triclinic MoBi14O24 [No. 1] was studied in r2SCAN meta-GGA, where its electron density of states mass equals 1.7 m_e, its effective density of conduction states at 300 K equals 5.6e+19 per cm³, its distance to the next conduction band equals 0.13 eV, its hole mass equals 6.0 m_e, its hole density of states mass equals 6.6 m_e and its effective density of valence states at 300 K equals 4.2e+20 per cm³.
triclinic C10H10N4OS [No. 2] was studied in r2SCAN+rVV10, where its electron density of states mass equals 4.0 m_e, its effective density of conduction states at 300 K equals 2e+20 per cm³, its distance to the next conduction band equals 0.04 eV, its hole mass equals 3.1 m_e, its hole density of states mass equals 3.2 m_e and its effective density of valence states at 300 K equals 1.4e+20 per cm³.
triclinic Rb2Sb4S7 [No. 2] was studied in r2SCAN+rVV10, where its electron density of states mass equals 3.5 m_e, its effective density of conduction states at 300 K equals 1.6e+20 per cm³, its distance to the next conduction band equals 0.08 eV, its hole mass equals 4.8 m_e, its hole density of states mass equals 4.9 m_e and its effective density of valence states at 300 K equals 2.7e+20 per cm³.
cubic FeNaFr2F6 [No. 225] was studied in r2SCAN+U, where its electron density of states mass equals 42 m_e, its effective density of conduction states at 300 K equals 6.8e+21 per cm³, its distance to the next conduction band of its spin equals 0.00 eV, its hole mass equals 13 m_e, its hole density of states mass equals 11 m_e and its effective density of valence states at 300 K equals 9.3e+20 per cm³.